Calculated properties

hexagonal Ni6SbSn (P-6m2); PET-OMat-S (machine-learned potential); transverse speed of sound in a polycrystal 2.483 km/s; elastic Debye temperature 354.2 K
monoclinic HfMg3N6TiZr (C2); optPBE-vdW; transverse speed of sound in a polycrystal 4.780 km/s; elastic Debye temperature 706.7 K
monoclinic CuIr4Sn4Zn (C2/m); SevenNet-l3i5 (machine-learned potential); transverse speed of sound in a polycrystal 1.566 km/s; elastic Debye temperature 199.1 K
monoclinic Br2Cl2ORbV (C2); SOGGA; transverse speed of sound in a polycrystal 1.073 km/s; elastic Debye temperature 118.3 K
monoclinic Al2Cd4NO4P (Cm); PBEsol; transverse speed of sound in a polycrystal 2.269 km/s; elastic Debye temperature 307.8 K
tetragonal Li4Rb4Se3Te (I4mm); PET-OMat-S (machine-learned potential); transverse speed of sound in a polycrystal 1.869 km/s; elastic Debye temperature 201.3 K
Mg2Al3GaO8 (R-3m); PBEsol; transverse speed of sound in a polycrystal 4.818 km/s; elastic Debye temperature 748.8 K
BaYAgSTeSe (Cmc21); PET-OMAD-S (machine-learned potential); transverse speed of sound in a polycrystal 2.131 km/s; elastic Debye temperature 236.4 K
monoclinic BaC8Sr3 (C2); PBEsol; transverse speed of sound in a polycrystal 1.826 km/s; elastic Debye temperature 227.5 K
rhombohedral Mo4O16PbSn3 (R3); PET-OMAD-S (machine-learned potential); transverse speed of sound in a polycrystal 1.750 km/s; elastic Debye temperature 227.2 K
orthorhombic BrI4In4Tl (Immm); PBEsol; transverse speed of sound in a polycrystal 1.107 km/s; elastic Debye temperature 109.5 K
triclinic AgAuPd3Sn (P1); PET-OMat-S (machine-learned potential); transverse speed of sound in a polycrystal 1.586 km/s; elastic Debye temperature 207.6 K
ZrGeO4 (Cmmm); PBEsol; transverse speed of sound in a polycrystal 4.353 km/s; elastic Debye temperature 647.3 K
monoclinic Cu6IrPtRh4 (Cm); PBEsol; transverse speed of sound in a polycrystal 2.564 km/s; elastic Debye temperature 366.8 K
monoclinic Br6InK2Tl3 (C2); PBEsol; transverse speed of sound in a polycrystal 1.202 km/s; elastic Debye temperature 122.5 K
YTiNO2 (I212121); PBEsol; transverse speed of sound in a polycrystal 4.305 km/s; elastic Debye temperature 636.7 K
triclinic Au4Nb5V3 (P1); PBEsol; transverse speed of sound in a polycrystal 1.952 km/s; elastic Debye temperature 259.1 K
tetragonal C5Si4Sn (I-4m2); GFN1-xTB (tight binding); transverse speed of sound in a polycrystal 5.372 km/s; elastic Debye temperature 782.8 K
triclinic BiBr5IInK2 (P1); PET-OMat-S (machine-learned potential); transverse speed of sound in a polycrystal 1.047 km/s; elastic Debye temperature 101.0 K
monoclinic AgCaLaS3 (P21/m); PBEsol; transverse speed of sound in a polycrystal 2.646 km/s; elastic Debye temperature 309.8 K
orthorhombic BaO10Si2Sr5 (Fmm2); PBEsol; transverse speed of sound in a polycrystal 2.676 km/s; elastic Debye temperature 365.0 K
triclinic S3Se4Sn2TeTi2 (P1); MACE-MPA-0 (machine-learned potential); transverse speed of sound in a polycrystal 1.371 km/s; elastic Debye temperature 142.5 K
Mg2Cd3ZnTe6 (C222); PBEsol; transverse speed of sound in a polycrystal 1.665 km/s; elastic Debye temperature 174.1 K
tetragonal Al4As2PSb (P-42m); GAM; transverse speed of sound in a polycrystal 3.423 km/s; elastic Debye temperature 388.0 K